Simulation summary

Q: What does ωB97X-D3(BJ) give for the gas-phase ligand exchange MoO2Cl2 + SiH3N(CH3)2 → MoO2(N(CH3)2)Cl + SiH3Cl?
A: The Mo-N bond length in the first product (bond formed by the reaction) is 1.89 Å, the Mayer's bond order for the new molybdenum-nitrogen bond in the first-listed product is 1.05, the Hirshfeld partial charge on the Mo atom of the first product is 0.88 e, the new Si–Cl bond length in the second product is 2.05 Å, the Mayer bond order of the second product's new silicon–chlorine bond is 1.13 and the Hirshfeld (stockholder) charge on the second product's Si atom is 0.34 e.

Task: estimate the r2SCAN+rVV10 result for a surface Co atom (bonded to 9 Co, and to O of the adsorbate; 0.1 Å above the adsorbate-free surface's top heavy atom; one of 3 alike) beside reacted MoO2Cl2 (split into ClMoO2 (on Co) and Cl (on Co)) on clean Co(0001) (coverage 1.19 per nm²) (remark: other products may be lower).
Answer: shortest Co–Co bond length 2.43 Å, largest bond length d(Co–Co) 2.50 Å and surface–adsorbate Co–O bond length 2.18 Å

Q: What does DFT (LDA) give for polar Pca2₁ HfO₂ containing Gd on 6.25% of cation sites together with compensating O-site vacancies on 1.56% of O sites ((001) film at +1% biaxial strain, one quasi-random Hf30Gd2O63 cell, single domain, axis 1 the long one and 3 along the polarization as counted from fluorite) (remark: not checked against measurements)?
A: The elastic constant C11 is 366 GPa, the elastic constant C22 is 386 GPa, the elastic constant C33 is 367 GPa, the elastic constant C23 is 126 GPa, the elastic constant C13 is 118 GPa and the elastic constant C12 is 140 GPa.

Task: estimate the optB88-vdW//rev-vdW-DF2 result for the reaction cyclo[CH2CH2CH2CH2CH2CH2CH2CH]* → cyclo[CH2CH2CH2CH2CH2CH2CHCH]* + H* on Cu(111) (remark: the same calculation in rev-vdW-DF2 missed its lab check).
Answer: forward barrier E_a,fwd, referenced to the adsorbed reactant 0.63 eV

Q: What does HSE06 + Boltzmann transport with a constant relaxation time give for Ni₂Ga₃ [P-3m1, #164] (r2SCAN structure) (remark: the same calculation in r2SCAN missed its lab check on Hall coefficients for a constant mean free path)?
A: The ordinary Hall effect (OHE) coefficient in a weak a-axis magnetic field at 295 K (negative for electrons) is 2.16 ×10⁻¹⁰ m³/C, the weak-field ordinary Hall constant at 295 K for a c-axis field (positive if hole-like) is 3.35 ×10⁻¹⁰ m³/C and the direction-averaged initial slope dρ_H/dB of the ordinary Hall resistivity at 295 K (negative if electron-like) is 2.55 ×10⁻¹⁰ m³/C.

Task: estimate the ωB97M-V//ωB97X-D3(BJ) result for the gas-phase dissociative electron attachment e⁻ + LaCl3(NCMe) → LaCl3⁻ + MeCN (NCMe: acetonitrile) (remark: not checked against measurements).
Answer: E_th (thermochemical, 0 K) -0.21 eV

Q: What does rev-vdW-DF2//r2SCAN+rVV10 give for the etch step (*Si)2SiBr2 + Br(g) → (*Si)SiBr3 + *Si• (Br• breaking the Si-Si back bond; once the site has reacted with 1 HBr) on Si(111) with a full layer of H, one on each top Si atom (1.15 nm² cell) (remark: r2SCAN+rVV10 missed its lab check on barriers; its electronic state is in doubt; semilocal DFT tends to lower or remove radicals' barriers; the path was followed in a higher electronic state; the saddle covers only a later part of the step)?
A: The reaction barrier with respect to the path's starting point is 0.00 eV and the overall barrier (largest rise from any state to a later one) is 0.00 eV.

Task: estimate the ωB97M-V//ωB97X-D3(BJ) result for the gas-phase ligand exchange Ru(MeCp)2 + AlH3 → RuH(MeCp) + AlH2(MeCp) (remark: not checked against measurements).
Answer: enthalpy of reaction at 298 K 273.2 kJ/mol, reaction Gibbs energy Δ_rG at 100 °C and 1 bar 243.1 kJ/mol, reaction Gibbs energy Δ_rG at 200 °C and 1 bar 235.2 kJ/mol, reaction Gibbs energy Δ_rG at 300 °C and 1 bar 227.3 kJ/mol and reaction Gibbs energy Δ_rG at 400 °C and 1 bar 219.4 kJ/mol

Q: What does rev-vdW-DF2 give for SiBr₂I₂(a) → SiBrI₂(a) + Br(a) on the Si-terminated (112) face of the tetragonal polymorph of MoSi₂ (remark: this method missed its lab check; an adsorbate has partly split; the barrier may be far too high, as the path may not begin at the reactant's lowest pose; the saddle is mainly another motion than the bond's breaking)?
A: The forward barrier E_a,fwd, referenced to the adsorbed reactant is 1.36 eV.

Task: estimate the LAK on r2SCAN geometries result for a Zn atom (neighbours O at 1.92, 1.94, 1.95 and 2.25 Å; H at 1.78 Å; nearest metal Zn at 2.92 Å; 1.78 Å from the defect) at interstitial H (charge 0; as H on metal; nearest metals Zn at 1.8 Å, Zn at 1.8 Å, In at 2.7 Å, Ga at 2.9 Å and In at 3.1 Å) in low-density non-crystalline InGaZnO₄ (mass density 4.75 g/cm³) (remark: a learned potential made the glass; the structure isn't a minimum in HSE06; this form is never the stable one in HSE06).
Answer: s-projected atomic spin population (PAW sphere) -0.014 electrons, spin-up minus spin-down p occupancy of the atom's PAW sphere -0.006 electrons and spin-up minus spin-down d occupation in the atom's PAW sphere 0.093 electrons

Q: What does detailed balance with unit sticking on RPBE//rev-vdW-DF2 give for AlClI₂* on Al/Co-terminated CoAl(110) (remark: the same calculation in rev-vdW-DF2 missed its lab check on binding energies; an adsorbate has partly split; some starts fell apart, so it may be short-lived)?
A: The log10(k_des/s⁻¹) at 200 °C is -4.1, the log10(k_des/s⁻¹) at 300 °C is -0.4 and the log10(k_des/s⁻¹) at 400 °C is 2.2.

Q: What does r2SCAN + transition-state theory with a kT/h prefactor give for an As dangling bond (backed by one Al, one Ga and one In) near the interface of Al2O3 on As-terminated In0.5Ga0.5As(001) (1.0 Å into the In0.5Ga0.5As from interface 2, the lower As-terminated (001) face of In0.5Ga0.5As against Al2O3, total charge 0, reaction: As-H → bare As + H in a nearby bond) (remark: one path at one site in one model; the bonds that change differ from those named; the products have a lower arrangement; not checked against measurements)?
A: The log10(k_reverse [s⁻¹]) at 125 °C, incl. ZPE is 5.2 and the log10(k_reverse [s⁻¹]) at 400 °C, incl. ZPE is 8.6.

Task: estimate the harmonic transition-state theory on optB88-vdW//rev-vdW-DF2 result for the reaction CCCCC* → CCC* + C2* on Al-terminated Al3Ta(110) (remark: the same calculation in rev-vdW-DF2 missed its lab check on barriers).
Answer: log10(k_1/s⁻¹), forward step, T = 200 °C 3.5, log10(k_1/s⁻¹), forward step, T = 300 °C 5.2, log10(k_1/s⁻¹), forward step, T = 400 °C 6.3 and base-10 logarithm of the per-site reverse rate constant in s⁻¹ at 300 °C and unit coverages -3.9

Q: What does B3LYP-D4/C-PCM give for the first intermediate in the aqueous cleavage of the Si-N bond of Si(NH2)3-NH2 (a cluster model of silicon nitride) by water (helped by ethylenediamine) (3 further explicit waters, etchant at 1 mol/L, associative path; at this point: adduct)?
A: The r(Si–N_leaving) is 1.878 Å, the new-bond length d(Si–O) is 1.833 Å and the new bond–leaving group bond angle is 174 degrees.

Q: What does PBE0-D3(BJ)//ωB97X-D3(BJ) give for the gas-phase reactant complex for MoO₂Br₂ + Si(OH)₂(OSiH₃)₂ → MoO(OSi(OH)(OSiH₃)₂)(OH)Br₂ (singlet; second reactant: a molecular model of a geminal silanol; surface modeled: silica) (remark: not checked against measurements)?
A: The ΔH(298 K) relative to separated reactants is -41.6 kJ/mol.

Q: What does optB88-vdW//r2SCAN+rVV10 give for the reaction N-H* + MoO2(acac)2 → N-MoO(OH)(acac)2* (MoO2(acac)2 = bis(acetylacetonato)dioxomolybdenum) on amorphous Si3N4 with 4.3 NH2 and 4.3 NH per nm² (2.33 nm² cell) (remark: r2SCAN+rVV10 missed its lab check on barriers; its edge-sharing tetrahedra may be unusually reactive; one patch of a glass that a learned potential made; the slab has a lower form)?
A: The transition-state energy relative to the adsorbed state is 0.92 eV and the transition-state energy referenced to the reactants at infinite separation is -0.45 eV.

Task: estimate the ωB97M-V//ωB97X-D3(BJ) result for gaseous GaH2(NHMe) (name: dihydrido(methylamido)gallium) (remark: not checked against measurements; the ion is at best metastable).
Answer: EA_ad -0.16 eV and VDE of the anion 0.61 eV

Task: estimate the transition-state theory on rev-vdW-DF2//r2SCAN+rVV10 result for the reaction [C6H5N]H* + MoO2Cl2 → [C6H5N]MoO2Cl* + HCl at a full inhibitor layer of aniline (bound by aniline + OH* → C6H6N* + H2O; 2.3 per nm²), less one molecule per cell, on hydroxylated monoclinic ZrO₂(-111) facet bearing 4.5 bridging OH groups per square nanometer (1.33 nm² cell, gas at 10 Pa) (remark: not checked against measurements; an upper limit; with estimated vibrations).
Answer: log10 of the site-normalized net reaction rate in s⁻¹ at 250 °C, with competing channels neglected 4.2, log10 of the site-normalized net reaction rate in s⁻¹ at 400 °C, with competing channels neglected 4.2 and log10 of the site-normalized net reaction rate in s⁻¹ at 550 °C, with competing channels neglected 4.1

Task: estimate the DFT (LDA) result for a MoS₂/WS₂/WS₂ trilayer with AbA BaB AcA stacking (bottom to top) (sites lettered from the bottom, anions in capitals, strained to a common lattice) (remark: not checked against measurements).
Answer: in-plane lattice parameter a 3.127 Å, potential step ΔV (upper minus lower vacuum) -37.6 mV and perpendicular 2D polarization P_⊥ (positive from bottom to top) -0.333 pC/m

Task: estimate the rev-vdW-DF2 + harmonic transition-state theory result for inward hopping of F atoms at the RhAl(110) surface with Al/Rh termination (1.3 F atoms/nm², from its most stable site on the surface to that 2.15 to 4.3 Å deep) (remark: not checked against measurements; has an imaginary mode, so a lower structure may lie near).
Answer: log₁₀(k/s⁻¹) at 200 °C -39.8, log₁₀(k/s⁻¹) at 300 °C -30.9 and log₁₀(k/s⁻¹) at 400 °C -24.6

Q: What does PBE0-D3(BJ) give for the gas-phase reaction Rh(MeCp)(C2H4)2 → Rh(C2H4)2 + MeCp?
A: The shortest Rh-C distance to the leaving ligand in the reactant is 2.196 Å, the r_max(Rh–C), leaving ligand, reactant is 2.263 Å, the overall Wiberg-Mayer bond order between the leaving ligand and the rest of the complex is 1.09, the net charge on the dissociating ligand in the undissociated reactant from Bader analysis is -0.21 e and the electronic bond dissociation energy without fragment relaxation is 417 kJ/mol.

Q: What does PBE0-D3(BJ)//ωB97X-D3(BJ) give for the gas-phase insertion Pt(MeCp)(CH3)3 + SiH2 → Pt(SiH2CH3)(MeCp)(CH3)2 (remark: the same calculation in ωB97M-V missed its lab check on activation energies; a lower saddle may exist)?
A: The activation enthalpy at 298 K relative to the separated reactants on the singlet surface is -18.0 kJ/mol.

Q: What does r2SCAN-D4//ωB97X-D3(BJ) give for the gas-phase dissociative electron attachment e⁻ + AlH(NHMe) → AlH + NHMe⁻ (remark: not checked against measurements)?
A: The E_th (thermochemical, 0 K) is 2.65 eV.

Task: estimate the transition-state theory on rev-vdW-DF2//r2SCAN+rVV10 result for the reaction MoO2Cl2 → MoO2Cl* + Cl* at a full inhibitor layer of acetylacetone (enol) (bound by Hacac → C5H7O2* + ½ H2; 3.3 per nm²) on clean Mo(110) (1.54 nm² cell, gas at 10 Pa) (remark: not checked against measurements; an unconfirmed saddle; the adsorbed precursor is ionized, so this holds only at about one per cell; the product can fall back, so it assumes a further step that takes 1 s; with estimated vibrations).
Answer: log10 of the site-normalized net reaction rate in s⁻¹ at 250 °C, with competing channels neglected -20.7, log10 of the site-normalized net reaction rate in s⁻¹ at 400 °C, with competing channels neglected -19.3 and log10 of the site-normalized net reaction rate in s⁻¹ at 550 °C, with competing channels neglected -18.3

Q: What does rev-vdW-DF2 give for the reaction Cu(acac)2(g) + 8 Al(CH3)2Cl(g) → CuAl2(s) + 2 Al(acac)(CH3)2(g) + 4 Al(CH3)Cl2(g) + 8 CH3(g) (acac: acetylacetonate) (remark: this method missed its lab check, putting depositions too far uphill)?
A: The ΔE_elec of reaction is 9.38 eV, the Gibbs free energy change at 200 °C for gaseous reactants and products each at 1 bar is 5.95 eV, the Gibbs free energy change at 300 °C for gaseous reactants and products each at 1 bar is 5.38 eV and the Gibbs free energy change at 400 °C for gaseous reactants and products each at 1 bar is 4.80 eV.

Task: estimate the DFT-PBEsol result for polar Pca2₁ HfO₂ containing La on 6.25% of cation sites together with compensating O-site vacancies on 1.56% of O sites ((001) film at -1% biaxial strain, one quasi-random Hf30La2O63 cell) (remark: not checked against measurements).
Answer: a-axis lattice constant 5.206 Å, b-axis length 4.993 Å and lattice parameter c 5.123 Å

Q: What does DFT (LDA) give for planar-constrained hexagonal h-GaN with 12.5% of the cations replaced by Zn and 12.5% by Hf (stress-free, one quasi-random Ga36Zn6Hf6N48 cell) (remark: not checked against measurements)?
A: The relative energy with respect to the wurtzite phase is 306.8 meV per formula unit.

Task: estimate the CCSD(T)//ωB97X-D3(BJ) result for the gas-phase dissociative electron attachment e⁻ + In(OEt) → In + OEt⁻ (remark: not checked against measurements).
Answer: E_th (thermochemical, 0 K) 1.81 eV

Task: estimate the PBE0-D3(BJ)//ωB97X-D3(BJ) result for the gas-phase dissociative ionization e⁻ + WCp(CO)2 → WCp(CO) + CO⁺ + 2 e⁻ (remark: not checked against measurements; a ground state's spin is unsure).
Answer: E_th (thermochemical, 0 K) 16.60 eV

Task: estimate the r2SCAN+rVV10 result for an inhibitor layer of acetylacetone (enol) (bound by Hacac → C5H7O2* + ½ H2) on clean Pt(111) (1.67 nm² cell, 0.6 molecules per nm²) (remark: the first product reacted further).
Answer: surface coverage θ from the molecules' van der Waals radii 0.23, diameter of the widest gap between adsorbed molecules 9.2 Å and average height of each molecule's highest atom above the surface 4.3 Å

Task: estimate the HISS result for a Si dangling bond (backed by three Si, a centre of the Pb family) near the interface of nitrided SiO₂/Si(001) system (1.0 Å into the Si from interface 1, total charge 0, reaction: Si• + H2 → Si-H + H) (remark: one path at one site in one model; the released atom ends up bonded, not free; the same calculation in HSE06 missed its lab check).
Answer: IS energy referenced to the separated reactants, neutral dangling bond and gas-phase H₂ 0.82 eV, transition-state energy relative to the isolated neutral dangling bond and gas-phase H₂ 1.23 eV, final-state energy, E_FS, with the bare neutral dangling bond and H₂ in the gas phase as the energy zero 0.86 eV and ΔE of reaction, isolated reactants to isolated products 1.25 eV

Q: What does r2SCAN+SOC + Boltzmann transport with a constant mean free path give for RbIn4 [I4/mmm] (r2SCAN structure) (remark: the same calculation in r2SCAN missed its lab check; so anisotropic that a polycrystal's value can lie far from the mean)?
A: The apparent Hall density at T = 295 K based on the magnitude of the average R_H is 2.20 ×10²² cm⁻³ and the Hall mobility at 295 K normalized to a 1 nm mean free path is 1.22 cm²/(V s).